DFT results

## Cs3TeO4F (P-43m), ε_biax = +3% in the (111) plane
r2SCAN+D4 results
min. optical phonon freq. at Γ (imag. as negative): 27.70 cm^-1
ε_∞ (isotropic average): 2.425
directionally averaged long-wavelength refractive index: 1.557
Δn (n_e − n_o): 0.002

## LuScNb2O8 (I-4m2), on the lattice of LuScV2O8
r²SCAN results
min. optical phonon freq. at Γ (imag. as negative): -100.2 cm^-1

## Sc3Se2Te2 (C2/m)
HSE results
min. optical phonon freq. at Γ (imag. as negative): 74.79 cm^-1

## CrB-type TaB, ε_biax = -0.8% in the (001) plane
r²SCAN results
min. optical phonon freq. at Γ (imag. as negative): 174.7 cm^-1

## Ca2ZrSnN4 (P2/m), at 6 GPa
GGA-PBEsol results
min. optical phonon freq. at Γ (imag. as negative): 110.3 cm^-1

## Sc2In2AlN5 (R3m), at 2 GPa
r²SCAN results
min. optical phonon freq. at Γ (imag. as negative): 87.78 cm^-1
ε_∞ (isotropic average): 7.592
directionally averaged long-wavelength refractive index: 2.755
Δn (n_e − n_o): -0.029

## WAlO4 (C2/m), ε_biax = -0.5% in the (010) plane
PET-OMat-S+D3(BJ) (machine-learned potential) results
remark: doubtful
min. optical phonon freq. at Γ (imag. as negative): 148.0 cm^-1

## CaF2 (P4_2/mnm)
r²SCAN results
min. optical phonon freq. at Γ (imag. as negative): 39.67 cm^-1
lattice thermal conductivity at 300 K, averaged over x, y and z: 8.093 W/m-K
basal-plane (⊥ c) lattice thermal conductivity at T = 300 K: 6.733 W/m-K
c-axis κ_lat at 300 K: 10.81 W/m-K
mean phonon thermal conductivity κ_ph at 300 K, excluding phonon-isotope scattering: 8.119 W/m-K
expt.: CaF2 (Fm-3m): thermal conductivity 10 W/(m K) (300 K); CaF2 (cubic, Fm-3m): thermal conductivity 9.71 W/(m K) (single crystal, 309 K), thermal conductivity 10 W/(m K)

## Co2SbAsTe2 (P21)
HSE results
min. optical phonon freq. at Γ (imag. as negative): 102.0 cm^-1

## KYS2 (R3m)
r²SCAN results
min. optical phonon freq. at Γ (imag. as negative): 96.08 cm^-1
lattice thermal conductivity at 300 K, averaged over x, y and z: 4.815 W/m-K
basal-plane (⊥ c) lattice thermal conductivity at T = 300 K: 6.034 W/m-K
c-axis κ_lat at 300 K: 2.378 W/m-K
mean phonon thermal conductivity κ_ph at 300 K, excluding phonon-isotope scattering: 4.852 W/m-K

## hexagonal Ga2S3, ε_biax = +2% in the (0001) plane
r²SCAN results
min. optical phonon freq. at Γ (imag. as negative): 45.18 cm^-1
ε_∞ (isotropic average): 5.341
directionally averaged long-wavelength refractive index: 2.311
Δn (n_e − n_o): 0.019
expt.: unstrained Ga2S3 (β, monoclinic, Cc): size of the birefringence 0.0239 (single crystal); unstrained Ga2S3 (γ, F-43m): electronic permittivity 5.8 (298 K, infrared reflectivity)

## MgZn3Se2Te2 (Pm)
HSE results
min. optical phonon freq. at Γ (imag. as negative): 45.82 cm^-1

## HfRh2Zn (Fm-3m)
PET-OMat-S (machine-learned potential) results
min. optical phonon freq. at Γ (imag. as negative): 160.0 cm^-1

## Cd3Hg2S5 (R3m)
PET-OMAD-S+D3(BJ) (machine-learned potential) results
min. optical phonon freq. at Γ (imag. as negative): 17.49 cm^-1

## ThOsH6 (R-3m), at 4 GPa
SevenNet-l3i5 (machine-learned potential) results
min. optical phonon freq. at Γ (imag. as negative): -172.3 cm^-1

## Fr2K2OCl2 (I4/mmm)
PET-MAD-S 1.6 (machine-learned potential) results
min. optical phonon freq. at Γ (imag. as negative): 40.63 cm^-1